First-principles data

Sb2O3 in P212121 by r²SCAN shifted to the HSE06 gap → refractive index along the a axis at 589 nm 2.24, index of refraction along b at a wavelength of 589 nm 2.23, refractive index n in the crystallographic c direction at λ = 589 nm 2.21 [measured: Sb2O3 (phase not stated): refractive index = 2.1 (powder); Sb2O3 (valentinite): refractive index = 2.35 (at 589 nm, orthorhombic)]
Ca2TaWN5 in Cmc21 by r²SCAN shifted to the HSE06 gap → refractive index along the a axis at 589 nm 2.97, index of refraction along b at a wavelength of 589 nm 2.90, refractive index n in the crystallographic c direction at λ = 589 nm 2.60
CaCuMg$_{14}$O$_{16}$ in Pmmm, #47 by r²SCAN shifted to the HSE06 gap → refractive index along the a axis at 589 nm 1.81, index of refraction along b at a wavelength of 589 nm 1.71, refractive index n in the crystallographic c direction at λ = 589 nm 1.68
Li$_4$PbTiO$_6$ in C2, #5 by r²SCAN shifted to the HSE06 gap → refractive index n for 589 nm light polarised normal to (001) 2.05, index of refraction along b at a wavelength of 589 nm 2.20, refractive index along the a axis at 589 nm 2.20
AcAl$_2$AmO$_6$ in P4$_2$/ncm, #138 by r²SCAN shifted to the HSE06 gap → refractive index for 589 nm light polarised normal to the c axis 2.21, refractive index n in the crystallographic c direction at λ = 589 nm 2.20
Li$_4$SrSb$_2$ in R$\bar{3}$m, #166 by r²SCAN shifted to the HSE06 gap → refractive index for 589 nm light polarised normal to the c axis 3.42, refractive index n in the crystallographic c direction at λ = 589 nm 3.70
KCmCl$_4$ in P$\bar{1}$, #2 by r²SCAN+rVV10 shifted to the HSE06 gap → real part of the refractive index at 589 nm with the electric field 26° off the b axis 1.73, n (λ = 589 nm, E at 35° to a) 1.75, refractive index n in the crystallographic c direction at λ = 589 nm 1.77
CH$_5$NaO$_6$P$_2$ in P2$_1$/c, #14 by r²SCAN+rVV10 shifted to the HSE06 gap → n (λ = 589 nm, E at 14° to c) 1.55, index of refraction along b at a wavelength of 589 nm 1.59, n (λ = 589 nm, E at 47° to a) 1.59
KIrCl$_4$ in C2/c, #15 by r²SCAN+rVV10 shifted to the HSE06 gap → RI at 589 nm (almost normal to the bc plane) 1.82, index of refraction along b at a wavelength of 589 nm 1.88, n (λ = 589 nm, E at 8° to c) 1.96
Sr2VMoO6 in Cmme by r²SCAN+U shifted to the HSE06 gap → refractive index along the a axis at 589 nm 0.64, index of refraction along b at a wavelength of 589 nm 2.79, refractive index n in the crystallographic c direction at λ = 589 nm 0.77
C$_5$H$_6$BrNO$_4$S in P2$_1$/c, #14 by r²SCAN+rVV10 shifted to the HSE06 gap → n (λ = 589 nm, E at 30° to a) 1.65, index of refraction along b at a wavelength of 589 nm 1.67, n (λ = 589 nm, E at 55° to c) 1.91
La6IrO12 in R-3 by r²SCAN shifted to the HSE06 gap → refractive index for 589 nm light polarised normal to the c axis 2.37, refractive index n in the crystallographic c direction at λ = 589 nm 2.32
LiAg$_2$PO$_4$ in I$\bar{4}$, #82 by r²SCAN shifted to the HSE06 gap → refractive index for 589 nm light polarised normal to the c axis 1.86, refractive index n in the crystallographic c direction at λ = 589 nm 1.85
CsGdBeF6 in P21/m by r²SCAN shifted to the HSE06 gap → RI at 589 nm (almost normal to the bc plane) 1.47, n (λ = 589 nm, E at 8° to c) 1.47, index of refraction along b at a wavelength of 589 nm 1.48
SrAgScSe$_3$ in Pnma, #62 by r²SCAN shifted to the HSE06 gap → refractive index along the a axis at 589 nm 2.90, index of refraction along b at a wavelength of 589 nm 2.98, refractive index n in the crystallographic c direction at λ = 589 nm 3.05
C9H10 in P21/c by r²SCAN+rVV10 shifted to the HSE06 gap → index of refraction along b at a wavelength of 589 nm 1.67, n (λ = 589 nm, E at 33° to a) 1.80, n (λ = 589 nm, E at 50° to c) 2.09
Mn$_2$InTaO$_6$ in R3, #146 by r²SCAN+U shifted to the HSE06 gap → refractive index for 589 nm light polarised normal to the c axis 2.13, refractive index n in the crystallographic c direction at λ = 589 nm 2.08
NaLiTi$_2$O$_4$ in P1, #1 by r²SCAN+U shifted to the HSE06 gap → refractive index n for 589 nm light polarised normal to (001) 1.93, n (λ = 589 nm, E at 26° to a) 2.30, real part of the refractive index at 589 nm with the electric field 26° off the b axis 2.68
K$_2$NpBr$_4$Cl$_2$ in C2/m, #12 by r²SCAN+rVV10 shifted to the HSE06 gap → n (λ = 589 nm, E at 27° to a) 1.78, RI (λ = 589 nm, close to the ac-plane normal) 1.83, n (λ = 589 nm, E at 11° to c) 1.83
BaPt(PO$_4$)$_2$ in C2/m, #12 by r²SCAN shifted to the HSE06 gap → n (λ = 589 nm, E at 22° to a) 1.85, index of refraction along b at a wavelength of 589 nm 1.89, n (λ = 589 nm, E at 17° to c) 1.93
K$_3$NaTe$_2$O$_8$ in P$\bar{3}$m1, #164 by r²SCAN shifted to the HSE06 gap → refractive index for 589 nm light polarised normal to the c axis 1.68, refractive index n in the crystallographic c direction at λ = 589 nm 1.72
CrOF in Pmmn, #59 by r²SCAN+U+rVV10 shifted to the HSE06 gap → refractive index along the a axis at 589 nm 1.97, index of refraction along b at a wavelength of 589 nm 2.10, refractive index n in the crystallographic c direction at λ = 589 nm 1.83
MnIn$_2$Se$_3$S in P1, #1 by r²SCAN+rVV10 shifted to the HSE06 gap → real part of the refractive index at 589 nm with the electric field 63° off the b axis 2.72, real part of the refractive index at 589 nm with the electric field 29° off the b axis 2.80, n (λ = 589 nm, E at 32° to c) 2.85
Rb$_5$ErHfMo$_6$O$_{24}$ in R$\bar{3}$c, #167 by r²SCAN shifted to the HSE06 gap → refractive index for 589 nm light polarised normal to the c axis 1.88, refractive index n in the crystallographic c direction at λ = 589 nm 1.92